Simulation summary

| formula | symmetry | case | functional | remark | result |
|---|---|---|---|---|---|
| Cs2Ni3S4 | P63/mmc | P on S's site, site 4e at 0 0 0.15 | r²SCAN+rVV10 with HSE06 band edges | - | unpaired-spin count for q = +1 0.00; unpaired-spin count for q = 0 1; unpaired-spin count for q = -1 0.00 |
| monoclinic ZnBa₂O₃ | C2/c | chromium incorporated on the zinc sublattice | r²SCAN with HSE06 band edges | - | unpaired-spin count for q = +4 0.00; unpaired-spin count for q = +3 1; unpaired-spin count for q = +2 2; unpaired-spin count for q = +1 3; unpaired-spin count for q = 0 4; unpaired-spin count for q = -1 5 |
| Ba3(VO)2(PO4)4 | P-1 | interstitial Ba | r²SCAN with HSE06 band edges | further charges may be stable | unpaired-spin count for q = +2 0.00; unpaired-spin count for q = +1 1 |
| tetragonal InZn₂AgS₄ | I4̄2m | cobalt incorporated on the zinc sublattice | r²SCAN with HSE06 band edges | further charges may be stable | unpaired-spin count for q = 0 3 |
| orthorhombic Bi₃B₅O₁₂ | Pnma | beryllium incorporated on the boron sublattice, site 4c at 0.44 0.25 0.61 | r²SCAN+rVV10 with HSE06 band edges | further charges may be stable | unpaired-spin count for q = 0 1; unpaired-spin count for q = -1 0.00 |
| Hf2ON2 | I4/mmm | Nb on Hf's site | r²SCAN with HSE06 band edges | further charges may be stable | unpaired-spin count for q = +1 0.00; unpaired-spin count for q = 0 1 |
| h-BN | P63/mmc | interstitial Al | r²SCAN+rVV10 with HSE06 band edges | - | unpaired-spin count for q = +3 0.00; unpaired-spin count for q = +1 0.00; unpaired-spin count for q = 0 1; unpaired-spin count for q = -1 0.00; unpaired-spin count for q = -2 1 |
| monoclinic SrB₂S₄ | P2₁/c | nitrogen incorporated on the sulfur sublattice, site 4e at 0.47 0.2 0.06 | r²SCAN with HSE06 band edges | - | unpaired-spin count for q = +1 0.00; unpaired-spin count for q = 0 1; unpaired-spin count for q = -1 0.00 |
| monoclinic K₃BAs₂ | C2/c | hydrogen at an interstitial site | r²SCAN+rVV10 with HSE06 band edges | - | unpaired-spin count for q = +1 0.00; unpaired-spin count for q = 0 1; unpaired-spin count for q = -1 0.00 |
| monoclinic PtP₂S₆ | C2 | platinum vacancy defect | r²SCAN+rVV10 with HSE06 band edges | further charges may be stable | unpaired-spin count for q = +1 1; unpaired-spin count for q = 0 0.00; unpaired-spin count for q = -3 1 |
| monoclinic ordered Ga₀.₂₅Al₀.₇₅N | Pm | magnesium incorporated on the gallium sublattice | r²SCAN with HSE06 band edges | further charges may be stable | unpaired-spin count for q = 0 1; unpaired-spin count for q = -1 0.00 |
| rhombohedral ordered Ga₀.₂₅Al₁.₇₅O₃ | R3̄ | nitrogen incorporated on the oxygen sublattice, site 18f at 0.0 0.16 0.25 | r²SCAN with HSE06 band edges | - | unpaired-spin count for q = +3 0.00; unpaired-spin count for q = +2 1; unpaired-spin count for q = +1 0.00; unpaired-spin count for q = 0 1; unpaired-spin count for q = -1 0.00 |
| monoclinic Co₃YO₆ | C2/m | oxygen vacancy defect, site 8j at 0.23 0.33 0.69 | r²SCAN with HSE06 band edges | - | unpaired-spin count for q = +1 1; unpaired-spin count for q = 0 0.00; unpaired-spin count for q = -1 1 |
| monoclinic AsP₅ | Cm | sulfur incorporated on the phosphorus sublattice, site 2a at 0.26 0 0.14 | r²SCAN+rVV10 with HSE06 band edges | - | unpaired-spin count for q = +1 0.00; unpaired-spin count for q = 0 1; unpaired-spin count for q = -1 0.00 |
| orthorhombic Ta₂Bi₂CaO₉ | - | tungsten incorporated on the tantalum sublattice | r²SCAN with HSE06 band edges | - | unpaired-spin count for q = +1 0.00; unpaired-spin count for q = 0 1; unpaired-spin count for q = -1 0.00 |
| tetragonal AlN | P4₂/mnm | chromium incorporated on the aluminum sublattice | r²SCAN with HSE06 band edges | - | unpaired-spin count for q = +2 1; unpaired-spin count for q = +1 2; unpaired-spin count for q = 0 3; unpaired-spin count for q = -1 4 |
| orthorhombic Mg₂GeSiN₄ | Pmn2₁ | silicon vacancy defect | r²SCAN with HSE06 band edges | further charges may be stable | unpaired-spin count for q = +4 0.00; unpaired-spin count for q = +3 1; unpaired-spin count for q = +2 0.00; unpaired-spin count for q = +1 1; unpaired-spin count for q = 0 0.00; unpaired-spin count for q = -1 1 |
| BaYCuSe3 | Cmcm | Se vacancy, site 8f at 0 0.36 0.56 | r²SCAN+rVV10 with HSE06 band edges | further charges may be stable | unpaired-spin count for q = +2 0.00; unpaired-spin count for q = +1 1; unpaired-spin count for q = 0 0.00 |
| norsethite BaMgC₂O₆ | R3̄c | fluorine incorporated on the oxygen sublattice | r²SCAN with HSE06 band edges | - | unpaired-spin count for q = +1 0.00; unpaired-spin count for q = 0 1; unpaired-spin count for q = -1 0.00 |
| MgCdSe2 | R3m | interstitial Se | r²SCAN+rVV10 with HSE06 band edges | - | unpaired-spin count for q = +2 0.00; unpaired-spin count for q = +1 1; unpaired-spin count for q = 0 0.00 |
| orthorhombic AlCa₃P₃ | Pnma | phosphorus self-interstitial | r²SCAN with HSE06 band edges | further charges may be stable | unpaired-spin count for q = +3 0.00; unpaired-spin count for q = +2 1; unpaired-spin count for q = +1 0.00; unpaired-spin count for q = 0 1; unpaired-spin count for q = -1 0.00 |
| tungstenite (WS₂) | P6₃/mmc | antisite tungsten on the sulfur sublattice | r²SCAN+rVV10 with HSE06 band edges | - | unpaired-spin count for q = +1 1; unpaired-spin count for q = 0 2 |
| InAlN2 | Pmc21 | N on In's site | r²SCAN with HSE06 band edges | - | unpaired-spin count for q = +2 0.00; unpaired-spin count for q = +1 1; unpaired-spin count for q = 0 0.00; unpaired-spin count for q = -1 1 |
| orthorhombic PtCuBiS₃ | P2₁2₁2₁ | sulfur vacancy defect, site 4a at 0.24 0.13 0.91 | r²SCAN with HSE06 band edges | further charges may be stable | unpaired-spin count for q = 0 0.00; unpaired-spin count for q = -1 1; unpaired-spin count for q = -2 0.00 |
| orthorhombic Nb₂BaO₆ | Pbam | oxygen vacancy defect, site 4g at 0.09 0.35 0 | r²SCAN with HSE06 band edges | further charges may be stable | unpaired-spin count for q = +2 0.00; unpaired-spin count for q = +1 1 |
| La3YO6 | R-3 | Y vacancy, site 3a at 0 0 0 | r²SCAN with HSE06 band edges | further charges may be stable | unpaired-spin count for q = +3 0.00; unpaired-spin count for q = +2 1; unpaired-spin count for q = +1 0.00; unpaired-spin count for q = 0 1; unpaired-spin count for q = -3 0.00 |
| monoclinic Sn₃Zn₃Cu₆Se₄S₈ | Cm | vanadium incorporated on the tin sublattice, site 2a at 0.67 0 0.84 | r²SCAN with HSE06 band edges | - | unpaired-spin count for q = +1 0.00; unpaired-spin count for q = 0 1; unpaired-spin count for q = -1 2 |
| Ba2Mg(BO3)2 | R-3m | Mg vacancy | r²SCAN with HSE06 band edges | - | unpaired-spin count for q = 0 0.00; unpaired-spin count for q = -1 1; unpaired-spin count for q = -2 0.00 |
| cubic ordered AlSb₀.₂₅As₀.₇₅ | P4̄3m | antisite antimony on the aluminum sublattice | r²SCAN+rVV10 with HSE06 band edges | - | unpaired-spin count for q = +2 0.00; unpaired-spin count for q = +1 1; unpaired-spin count for q = 0 0.00 |
| monoclinic Cu2SiS3 | Cc | Al on Si's site | r²SCAN with HSE06 band edges | - | unpaired-spin count for q = 0 1; unpaired-spin count for q = -1 0.00 |
| m-HfO₂ | - | lithium at an interstitial site | r²SCAN with HSE06 band edges | further charges may be stable | unpaired-spin count for q = +1 0.00; unpaired-spin count for q = 0 1 |
| monoclinic Cd₂K₃SbO₆ | C2/m | potassium vacancy defect, site 4g at 0 0.32 0 | r²SCAN with HSE06 band edges | further charges may be stable | unpaired-spin count for q = 0 1; unpaired-spin count for q = -1 0.00 |